Calculated properties

Within HISS+SOC, orthorhombic RbTlAu₂I₄ in I222 is found to have a computed min. direct gap of 3.404 eV.

Within DFT (PBEsol), S on the Cl site (S_Cl) in monoclinic K₄HClBr₂ in P2/m (on 1 of 4 sublattice sites) is found to have a total magnetic moment per cell of 1 Bohr magnetons.

Within hybrid DFT (HSE06), Hg on the Zn site (Hg_Zn) in orthorhombic Ca₅Zn₂Al in Fmmm (on 1 of 8 sublattice sites) is found to have a substitution energy of -0.7 eV.

Within DFT-LDA, In on the Cu site (In_Cu) in rhombohedral LaCuO₃ in R-3c (on 1 of 8 sublattice sites) is found to have a N(E) within ~0.4 eV of EF of 0.272 states/eV per atom.

Within DFT (r2SCAN), Au3Sn2Bi2 in C2/m is found to have a N(E) within ~0.2 eV of EF of 0.364 states/eV per atom.

Within HSE06+D3, a two-dimensional (2D) nanosheet of monoclinic InGaSe₂ in C2/m (2-layer stack) is found to have an ionization potential of 6.1 eV.

Within HISS, the (100) surface of Mg5LaY2 in I4/mmm (7.9 Å film) is found to have a N(E) within ~0.2 eV of EF of 0.834 states/eV per atom.

Within DFT (PBEsol), the (11-20) surface of TiTaCN in R3m (9.2 Å film) (remark: doubtful) is found to have a N(E) within ~0.2 eV of EF of 0.311 states/eV per atom.